Ca-doped tetragonal (P42/nmc) ZrO$_2$ with Ca on 3.12% of cation sites and compensating vacancies on 1.56% of O sites, -2% biaxial strain relative to the polar phase's (111) plane, lowest-energy orientation for this phase, one Zr$_{31}$CaO$_{63}$ SQS cell; r2SCAN+rVV10 (remark: not checked against measurements); computed band gap (counting any defect levels) 4.5 eV
bare Mo(110) versus amorphous SiO2 with 4.1 OH per nm², initial uptake of MoOCl4 after the inhibitor 3-hexyne (100 Pa; a full layer wherever it stays), precursor at 10 Pa; transition-state theory on r2SCAN+rVV10 (no better than guessing on published processes) (remark: this method missed its lab check on sticking probabilities; first steps on ideal surfaces, not a film's selectivity; one patch of a glass that a learned potential made; the limits are for a further step that takes 1 s or no time; the slab has a lower form; this approach missed its lab check on selectivity; uptake on Mo(110) is rough); lower limit of log10 of the uptake rate on Mo(110) over that on SiO2 (550 °C) 0.2; upper limit of log10 of the uptake rate on Mo(110) over that on SiO2 (550 °C) 2.3
hafnium zirconate (HfZrO$_4$) (space group #7), W–O complex (W$_{Hf}$–O$_{i}$), polar orthorhombic phase, Hf and Zr in alternate (001) planes, charge +2, on the O site with 2 Zr at 2.04 to 2.16 Å and 1 Hf at 2.13 Å, atom: O with 1 O at 1.44 Å, 2 Zr at 2.11 to 2.15 Å and 1 Hf at 2.70 Å, part of the defect; HSE06 ΔSCF on r2SCAN geometries (remark: such values missed their lab check); core-level O 1s binding-energy shift (relative to the mean over O's sites in the perfect crystal) 2.74 eV
an O vacancy in amorphous In2O3, 180-atom sample no. 7; HSE06 (relaxed in HSE06) + transition-state theory with r2SCAN prefactors (remark: a learned potential made the glass; not checked against measurements; corrected for the glass's own relaxation); activation energy of the defect's diffusivity (charge +2, 100 to 400 °C) 1.63 eV; log10 of the diffusivity's Arrhenius prefactor in cm²/s (charge +2, 100 to 400 °C) 0.4
superlattice of alternating rutile TiO$_2$ and SiO$_2$ layers in the (100) orientation, period of 3 + 3 cation planes, zero-stress cell, P2/m symmetry, axes of the ideal rutile cell, single domain, constant strain, T = 0 K; DFT-PBEsol (remark: the same calculation in r2SCAN+rVV10 missed its lab check; undoped rutile TiO2 comes out much too soft); mean static permittivity 54.4; static permittivity normal to the layers 23.9; static permittivity along a 23.9; static permittivity along b 32.8; static permittivity along c 107
single Sb atom on Se-deficient freestanding monolayer InSe, one Se atom removed from the top surface, adsorption from the upper side, relaxed; r2SCAN+rVV10 (remark: this method missed its lab check); height above the sheet's mid-plane 2.57 Å
Li and P co-doped wurtzite AlN (12.5% and 12.5% of cation sites, respectively), zero stress, one Al$_{36}$Li$_6$P$_6$N$_{48}$ special quasirandom structure (SQS); DFT-HSE06 (remark: the same calculation in r2SCAN+rVV10 missed its lab check); electromechanical coupling kt² 8.1 %
transformation of Si(OH)$_3$(OGe(OH)$_3$) into Si(OH)$_4$ and Ge(OH)$_4$ by reaction with H$_2$O under aqueous conditions, purely implicit solvation in pure water, undissociated molecules at 1 M; ωB97M-V/SMD//B3LYP-D4 (remark: checked against only a few measurements); Gibbs energy of reaction at 25 °C -4.6 kJ/mol; electronic energy of reaction 15.2 kJ/mol
non-crystalline MgAl$_2$O$_4$, reaction Al-O + H2O → Al-OH + H-O of one molecule with one Al-O bond, one bond chosen for a low-lying TS, d(Al–O) = 1.83 Å, ∠Al–O–Al = 112° and 131° from this bond, 4 O on the attacked Al, 3 Al on the leaving O; r2SCAN on r2SCAN+rVV10 geometries (remark: barely checked against measurements; a learned potential made the glass; other bonds change too; probably about 0.2 eV too low, to judge by coupled cluster on molecules; the search is unsure in glasses with a metal; includes a lasting rearrangement of the glass); transition-state energy (relative to the free gas and the empty glass) 0.15 eV
fourth transition state in the aqueous cleavage of the Si-N bond of Si(OH)2F-NHSiH3 (a cluster model of silicon nitride) by water, 3 further explicit waters, in pure water, associative path; at this point: Si-N breaks; B3LYP-D4/C-PCM; Si-N distance (bond to the leaving group) 2.409 Å; magnitude of the imaginary frequency 155 cm-1
Ru(0001) (clean surface), C atom (bonded to 2 H and O, and to Ru of the surface) of intact adsorbed HCHO, surface concentration Γ = 0.99 nm⁻²; RPBE ΔSCF on r2SCAN+rVV10 geometries; core-level C 1s binding energy (from the Fermi level, calibrated to one measured line) 284.24 eV
adsorbed Si$_2$H$_6$ + adsorbed Cl → adsorbed SiH$_3$SiH$_2$ + adsorbed HCl on Si-terminated C54-TiSi$_2$(111); r2SCAN+rVV10//rev-vdW-DF2 (remark: the same calculation in rev-vdW-DF2 missed its lab check; only an estimate, as no saddle converged); activation barrier from the separately adsorbed reactants 1.15 eV
the gas-phase dissociative ionization e⁻ + LaO(OH) → La(OH) + O⁺ + 2 e⁻; CCSD(T)//ωB97X-D3(BJ) (remark: not checked against measurements); thermochemical threshold energy at 0 K 20.63 eV
near-interface H interstitial in GeO$_2$/Ge(001), 2.4 Å into the amorphous GeO2 from interface 1, bonded to 1 O at charge +1, bonded to 1 O at charge -1, Fermi level at the VBM of Ge, against H2 molecules; DFT-HSE06 (remark: one site in one model; its depth differs with its charge; not checked against measurements); formation energy (charge +1) -0.16 eV
the reaction CH3N(CH3)CH2CHN(CH3)CH3* → CH3N(CH3)CH2CN(CH3)CH3* + H* on Co(0001); harmonic transition-state theory on rev-vdW-DF2 (remark: this method missed its lab check on barriers); log10 of the forward rate constant in s⁻¹ (200 °C) 9.7; log10 of the forward rate constant in s⁻¹ (300 °C) 10.3; log10 of the forward rate constant in s⁻¹ (400 °C) 10.7; log10 of the backward rate constant in s⁻¹ (300 °C, per site at unit coverages) 7.5
single Mg-for-Sc substitution 0.2 Å under the mixed Al–Sc termination of Al$_3$Sc(111); BEEF-vdW on rescaled rev-vdW-DF2 geometries (remark: the same calculation in rev-vdW-DF2 missed its lab check on pure metals); substitution energy (Mg taken from solid Mg, Sc returned to solid Sc) 1.37 eV; segregation energy (from the like site 4.9 Å deep, negative if this site is favored) -0.78 eV
near-interface oxygen vacancy in a-Al$_2$O$_3$/a-InGaZnO$_4$, 0.2 Å into the amorphous InGaZnO4 from interface 1, total charge +2, reaction: H in the O vacancy + H on a nearby anion → the vacancy + H2; DFT-r2SCAN (remark: one path at one site in one model; only H's modes are counted; not checked against measurements); zero-point correction to the forward barrier (with hydrogen) -0.134 eV; zero-point correction to the forward barrier (with deuterium) -0.095 eV; zero-point correction to the reverse barrier (with hydrogen) -0.014 eV; zero-point correction to the reverse barrier (with deuterium) -0.010 eV; zero-point correction to the reaction energy (with hydrogen) -0.119 eV; zero-point correction to the reaction energy (with deuterium) -0.084 eV
a-Si:H supercell of composition H$_{12}$Si$_{108}$ (hydrogen atomic fraction 10%), reaction Si-H + HF → Si-F + H2 of one molecule with one Si-H bond, at one 1.49 Å bond picked as typical, with the attacked Si bonded to 2 H and 2 Si, and the leaving H to 1 Si, at the transition state; r2SCAN+rVV10 (remark: a learned potential made the glass); imaginary wavenumber with the rest of the glass held still 843 cm-1; distance from the attacked Si to the leaving H 1.67 Å; distance from the attacked Si to the molecule's F 2.11 Å; distance from the molecule's F to the transferred H 1.22 Å; distance from the leaving H to the transferred H 0.97 Å
1T-hafnium(IV) sulfide (space group #164), Hf-site Ga; DFT-HSE06 (remark: not checked against measurements); highest stable charge 1 e; lowest stable charge -1 e
amorphous Al$_2$O$_3$ with 7.2 OH per 100 Å² of surface, reaction O-H* + MoO2Cl2 → O-MoO2Cl* + HCl at a full inhibitor layer of pivalic acid (bound by tBuCOOH + OH* → C5H9O2* + H2O; 3.6 per nm²), less one molecule per cell,, surface cell area 1.11 nm², p = 10 Pa; transition-state theory on r2SCAN+rVV10 (remark: not checked against measurements; from a constrained structure, not a true saddle; one patch of a glass that a learned potential made; the slab has a lower form; the true top may be higher; with estimated vibrations); Arrhenius activation energy of the reaction from the adsorbed state (400 °C) 1.04 eV; log10 of the prefactor of the reaction from the adsorbed state in s⁻¹ (400 °C) 13.2; log10 of the rate constant of the reaction from the adsorbed state in s⁻¹ (400 °C) 5.5; log10 of the reaction probability per collision (400 °C) -4.1
niobium(III) nitride (NbN) (space group #187), N-site Si; PBEsol on r2SCAN geometries (remark: not checked against measurements); solution energy (against bulk Si and N2) 5.65 eV
W(110) (clean surface), F atom (bonded to 3 W of the surface; one of 2 alike) of reacted SF6 (split into FS (on W) and 5 × F (on W)), surface concentration Γ = 0.88 nm⁻²; r2SCAN on r2SCAN+rVV10 geometries (remark: other products may be lower); Bader charge of F (ground state) -0.74 e; Bader charge of F (with the core hole, counting its charge) -0.09 e; adsorbate's gain of Bader electrons with the core hole (which overstates the charge transfer) 0.41; range of the initial-state F 1s shifts over the like atoms (highest less lowest) 0.21 eV
isolated neutral Se–Sn diatomic system, collision: head-on, energy: CM frame, electronic state: lowest found; scalar-relativistic r2SCAN (remark: not checked against measurements); distance of closest approach (at 1000 eV) 0.664 Å; distance of closest approach (at 3000 eV) 0.470 Å
Si(100)-2×1 surface saturated with H–Si–Si–OH dimers, all oriented the same way within a row, surface Si atom (bonded to O and 2 Si, and to O of the adsorbate; 1.4 Å below the adsorbate-free surface's top heavy atom) beside reacted MeCHO (inserted into a surface Si-Si bond), surface concentration Γ = 0.85 nm⁻²; HSE06 ΔSCF on r2SCAN+rVV10 geometries (remark: other products may be lower); core-level Si 2p3/2 binding energy (from the vacuum level of the adsorbate-free surface, calibrated to one measured line) 105.30 eV; core-level Si 2p3/2 binding-energy shift (relative to the substrate's own line) 1.62 eV
P21/c-phase ZrO$_2$ doped with molybdenum (12.5% of cation sites), charge-balanced by cation vacancies (6.25% of cation sites), zero stress, one Zr$_{26}$Mo$_4$O$_{64}$ special quasirandom structure (SQS); DFT-r2SCAN (remark: not checked against measurements); energy relative to the polar Pca21 phase -46.4 meV per formula unit
an O vacancy in amorphous In-Ga-Zn oxide (In:Ga:Zn = 2:3:1), 174-atom sample no. 2, Fermi level at the conduction band minimum, against ½O2; HSE06 (relaxed in HSE06) (remark: a learned potential made the glass; not checked against measurements; corrected for the glass's own relaxation); lowest formation energy plus long-range migration barrier (charge +2) 3.71 eV
diffusion of the Co vacancy along the coincidence interface of Si-terminated CoSi2(111) with Ta-terminated WC-type TaN(0001), matched at 7:12 surface cells, rotated by 10.9°, TaN strained by -2.2% and -2.2%; DFT-r2SCAN (remark: this method missed its lab check; an idealized interface); migration barrier (along [-101]) 3.05 eV; migration barrier (along [1-21]) 3.05 eV; migration barrier in the easiest direction minus the bulk's 0.43 eV; migration barrier in the easiest direction minus the bulk's, plus the segregation energy -0.21 eV
(O$_2$)_i in a-InGaO (In:Ga = 2:1), site adjoining a void, optimized at q = 0 to O$_2$ of spin multiplicity 3, one O with a 2.62 Å bond to In, the other with no M–O bond, ε$_F$ at the CBM, chemical potential from O$_2$ gas; HISS (remark: a learned potential made the glass; not checked against measurements, and a related check on crystals missed; without dispersion; one site in one model); formation energy (charge 0) 1.18 eV; formation energy (charge -1) 0.15 eV; formation energy (charge -2) -0.47 eV
beta-trisilicon tetranitride (space group #176), interstitial Ti, net spin moment: 2 μB for charge 0, 1 μB for charge -1, metastable defect configuration for charge 0; DD-r2SCAN (remark: one charge is never the lowest (negative U)); transition level above valence band (0/-1) 4.41 eV; transition level below conduction band (0/-1) 2.54 eV
low quartz (silicon(IV) oxide), Mg–vacancy complex (Mg$_{Si}$–v$_{O}$), charge -1, spin 1/2, about C1 symmetry, nucleus: O with 1 Si at 1.56 Å and 1 Mg at 1.85 Å, 3.99 Å from the atom with the most spin; r2SCAN on HSE06 geometries (remark: in a test radical the isotropic part was over 25% off the all-electron value); isotropic ¹⁷O hyperfine coupling a -8.57 MHz; axial ¹⁷O hyperfine coupling b (A∥ = a + 2b) -1.68 MHz
gas-phase reaction NbEt5 + H2O → NbEt4(OH) + C2H6; transition-state theory on CCSD(T)//PBE0-D3(BJ) (remark: not checked against measurements; the barrier from the reactants' complex may be much higher); log10 of the rate per molecule in s⁻¹ under 100 Pa of the co-reactant (200 °C) -0.9; log10 of the rate per molecule in s⁻¹ under 100 Pa of the co-reactant (300 °C) -0.4; log10 of the rate per molecule in s⁻¹ under 100 Pa of the co-reactant (400 °C) 0.0
hydroxylated anatase TiO2(001), with 4.7 terminal OH per nm², reaction O-H* + (O)2Ti(OiPr)2* → (O)3Ti(OiPr)* + iPrOH (later ligand exchange; following O-H* + Ti(OiPr)4 → O-Ti(OiPr)3* + iPrOH and then O-H* + O-Ti(OiPr)3* → (O)2Ti(OiPr)2* + iPrOH; the grafted Ti is bonded to two O of the surface), 1.28 nm² cell; r2SCAN+rVV10 (remark: not checked against measurements); reaction energy (to the separated products, at the best site found) 0.97 eV